DFT results

| compound | space group | case | method | remark | result |
|---|---|---|---|---|---|
| single Mo adatom on the Ta(110) surface alloy with 25 at.% Ni in the outermost layer | - | - | transition-state theory on r2SCAN+rVV10 with PBEsol's prefactor | not checked against measurements; the slab's magnetism may be an artefact; the added element's arrangement is assumed | single-path hopping rate in the most favorable direction at 25 °C 9.8e-16 s⁻¹; single-path hopping rate in the most favorable direction at 100 °C 3.5e-10 s⁻¹; single-path hopping rate in the most favorable direction at 250 °C 0.00076 s⁻¹; single-path hopping rate in the most favorable direction at 400 °C 2.5 s⁻¹ |
| 3C-SiC | F-43m | Gd on Si's site, charge -1, no free-carrier scattering, 1e20 defects/cm³ | r2SCAN + T-matrix and Boltzmann transport | this method missed its lab check on dopants that give free carriers; the defect's scattering is probably a little low | phonon thermal conductivity at 300 K with mean free paths limited to 20 nm by boundary scattering 30.2 W m⁻¹ K⁻¹; phonon thermal conductivity at 300 K with mean free paths limited to 100 nm by boundary scattering 65.0 W m⁻¹ K⁻¹; phonon thermal conductivity at 300 K with mean free paths limited to 1000 nm by boundary scattering 97.4 W m⁻¹ K⁻¹ |
| gas-phase reaction MoOCl4 + SiH3OH → MoO(OSiH3)Cl3 + HCl | - | second reactant: a molecular model of a lone silanol, in its smallest model; surface modeled: silica | transition-state theory with Eckart tunneling on ωB97M-V//ωB97X-D3(BJ) | not checked against measurements | log10 of the fraction of collisions leading to reaction at 100 °C (high-pressure limit) -7.3; log10 of the fraction of collisions leading to reaction at 200 °C (high-pressure limit) -6.9; log10 of the fraction of collisions leading to reaction at 300 °C (high-pressure limit) -6.6; log10 of the fraction of collisions leading to reaction at 400 °C (high-pressure limit) -6.4 |
| the reaction AlCpCl* → Al(Cp)* + Cl* on Al/Sc-terminated Al3Sc(111) | - | - | optB88-vdW//rev-vdW-DF2 | this method puts whole depositions too far uphill | reaction energy for separately adsorbed reactants and products -0.01 eV |
| S at the fcc Ir Σ9 (221)[1-10] symmetric tilt GB | - | areal solute density 1/0.89 nm⁻² | PBEsol | only its sign in r2SCAN was checked against measurements | Rice-Wang change in work of separation per solute atom, solute at its most stable site on either fracture surface (negative if embrittling) -3.48 eV |
| P substituting for one Si atom at a depth of 0.5 Å in Si-terminated tetragonal WSi2(112) | - | - | BEEF-vdW on rescaled rev-vdW-DF2 geometries | the same calculation in rev-vdW-DF2 missed its lab check on pure metals | energy change on replacing one silicon atom with phosphorus drawn from gaseous PH3 less 3/2 H2, the removed atom going to solid silicon -0.61 eV; solute segregation energy (zero at the corresponding site 4.4 Å deep, negative where this site is more stable) -0.53 eV |
| amorphous oxide with a metal composition of In:Ga:Zn = 2:1:1 | - | Ga atom (bonded to 4 O; 3.37 Å from the defect) at an O vacancy holding one H (charge +1; as H on metal; the missing O was bonded to 1 Ga and 2 Zn; nearest metals Ga at 1.9 Å, Zn at 2.0 Å, Zn at 2.8 Å, Zn at 3.0 Å and Zn at 3.3 Å) | r²SCAN | such values missed their lab check; a learned potential made the glass | C_Q (e²qQ/h) of ⁷¹Ga 10.3 MHz; ηQ 0.34 |
| α-cristobalite SiO2(101) with 4.9 Si-CH3 per nm² | - | recoil ejection of O from the surface, O atom 2.45 Å below the topmost atom, with 2 O-Si bonds to the surface, recoil along the outward surface normal, 1.63 nm² cell, 0 K | HSE06 on r2SCAN geometries | not checked against measurements | ΔE for removal of neutral O to infinity (all atoms frozen) 9.29 eV |
| free-standing (011) slab of monoclinic (P21/c) Hf0.5Zr0.5O2 with 8 cation layers | - | alternating Hf and Zr planes, 4 H2O adsorbed per 38 Å² cell on each surface | one-shot HSE06 on r2SCAN+rVV10 orbitals and geometries | this method missed its lab check; some molecules are loosely bound and turn easily; sensitive to the arrangement of H; the k-mesh can miss a band edge | IP (bulk VBM, higher-vacuum-level side) 6.04 eV; E_vac − E_VBM(bulk) on the side with the lower vacuum level 5.99 eV |
| SiO2-covered Si3N4 | - | N atom (bonded to 1 H at 1.01 Å and 2 Si at 1.71 to 1.74 Å; 2.9 Å into the amorphous Si3N4 from the interface) in a stack | r2SCAN ΔSCF on HSE06 geometries | atoms' shifts narrowly missed their lab check; one small model of the interface | N 1s binding energy shift relative to the average inside the amorphous Si3N4 0.41 eV |
| post-reactive complex in the gas-phase abstraction reaction of WOCl4 with CH3 to give WOCl3 and CH3Cl | - | doublet spin state | ωB97X-D3(BJ) | - | S − S(separated reactants) at 298 K and 1 bar -118.9 J/(mol K); total Hirshfeld charge of the reactant 1 fragment -0.17 e; integrated spin density on the atoms of reactant 1 1.00 |
| zincblende aluminum phosphide | F-43m | Na_Al | r2SCAN with HSE06 band edges + a polaron self-interaction correction | - | E(-1/-2) - E_VBM 1.46 eV; E_CBM - E(-1/-2) 0.82 eV |
| gaseous GeMe3(nBu) | - | - | PBE0-D3(BJ) | - | shortest centre–ligand Ge–C bond length 1.952 Å; largest Ge-C separation between central Ge and a ligand C 1.959 Å; partial charge on the central Ge from IAO population analysis 1.02 e; net atomic charge of the central germanium atom by Bader partitioning 1.60 e |
| silicon-I | - | (V_Si–C_Si) defect complex, charge +1, spin 1/2, about C3v symmetry, nucleus: Si with 4 Si at 2.35 to 2.38 Å, 3.4 Å from the atom with the most spin, mean of 3 alike | DD-PBE0 on HSE06 geometries | sensitive to the k-mesh; the isotropic part lacks core polarization | Fermi-contact hyperfine coupling a for silicon-29 -27.3 MHz; axial spin-dipolar term b of the ²⁹Si A-tensor (A∥ = a_iso + 2b) -6.56 MHz |
| an O vacancy near the interface of SiO2 on the polar faces of 4H-SiC | - | 0.7 Å into the amorphous SiO2 from interface 2, the C face, (000-1), of 4H-SiC against SiO2, at a site bonded to 1 C + 1 Si | r²SCAN | one site in one model; the same calculation in HSE06 missed its lab check | effective correlation energy U (negative for negative-U behavior), charge state 0 4.31 eV |
| HF2⁻-induced rupture of the Ge–Ge bond in the model SiGe cluster GeH(SiH3)2-GeH3 in water | - | direct reaction in 1 M etchant without forming an adduct, 3 extra explicit solvent waters | ωB97M-V/SMD//B3LYP-D4 | this method missed its lab check | ΔE_elec of the reactant complex vs. separated reactants -26.0 kJ mol⁻¹; electronic energy of the first transition state relative to the separated reactants (Ge-F forms and Ge-Ge breaks) 120.7 kJ/mol; relative electronic energy of the bond-cleaved intermediate with a new group on the central atom (separated reactants as zero) 100.1 kJ mol⁻¹; E_elec(PC) rel. to isolated reactants -11.1 kJ mol⁻¹ |
| atomic H adsorbed on Ru(0001) precovered with 1.9 dmbd per nm² | - | 1.59 nm² cell, dmbd: 2,3-dimethylbutadiene | rev-vdW-DF2 | - | d_min(H–Ru), adsorbate H to surface Ru 1.90 Å |
| added oxygen atom in amorphous W36Si14N50 | - | mean over cells, at the highest saddle of the easiest endless path | r²SCAN | a learned potential made the glass | distance from O to the nearest host atom 1.82 Å; coordination number of O 3.3 |
| the reaction SiF(CH3)3* → SiF(CH3)2* + CH3* on Mo(110) | - | - | optB88-vdW//rev-vdW-DF2 | not checked against measurements | reaction energy for separately adsorbed reactants and products -0.81 eV |
| wurtzite Al0.67Sc0.33N with Mg on 4.17% of the cation sites and Ti on 4.17% of the cation sites | - | stress-free, one quasi-random Al28Sc16Ti2Mg2N48 cell | r2SCAN+rVV10 | this method missed its lab check | electromechanical coupling coefficient k_t² 24.3 % |
| the gas-phase dissociative ionization e⁻ + NbF2Cl3 → NbFCl3⁺ + F + 2 e⁻ | - | - | ωB97M-V//ωB97X-D3(BJ) | not checked against measurements | reaction threshold energy from thermochemistry at 0 K 12.67 eV |
| tungsten carbide | P-6m2 | freestanding [10-10]-oriented nanowire, 1.19 nm in diameter,, W27C27 per period, 54 atoms in total | r²SCAN | magnetic here, unlike the bulk, perhaps spuriously | g(EF), electronic density of states per atom at the Fermi level 0.263 states/(eV atom) |
| interstitial O in amorphous In-Ga oxide (In:Ga = 1:2) | - | at a site where it rests at charge 0 as a peroxide ion, with O bonded to Ga at 2.01 Å, Ga at 2.10 Å, In at 2.45 Å, and O bonded to Ga at 1.94 Å, In at 2.33 Å | DD-PBE0 | a learned potential made the glass; not checked against measurements, and a related check on crystals missed; a single hole may be bound too weakly; one site in one model | effective U parameter (correlation energy) -1.06 eV |
| β-Si3N4(0001) slab capped with 6.0 NH2/nm² and 6.0 NH/nm² | - | etch step (*N)2(*NH)Si(OCH3) + HF(g) → (*N)2(*NH)SiF + CH3OH(g) (HF replacing OCH3), periodic slab with a lateral area of 1.50 nm² | r2SCAN+rVV10 | charges from the smooth valence density | AIM atomic charge of the reacting Si at the TS geometry 3.08 e; AIM atomic charge of the reacting O at the TS geometry -1.32 e; AIM atomic charge of the reacting F at the TS geometry -0.81 e; AIM atomic charge of the reacting H at the TS geometry 0.70 e |